r²SCAN+rVV10 gives a Hf atom (in Cl3H2HfO2Y; bonded to O and 3 Cl) of the adsorbed product of the step Y-O-H* + HfCl4 → Y-O-HfCl3* + HCl (earlier: YCp3 binds at O-H and loses Cp as CpH, then H2O replaces the grafted group's Cp with OH, releasing CpH (twice)) on α-cristobalite SiO2(101) with 4.9 single silanols per nm² (coverage 0.61 per nm²) (remark: one OH had gained or lost an atom beforehand, which the equation doesn't show; the product may have lower forms) a bond length Hf-O of 1.83 Å, a shortest bond length Hf-Cl of 2.33 Å, a longest bond length Hf-Cl of 2.37 Å and a height above the adsorbate-free surface's top heavy atom of 3.0 Å.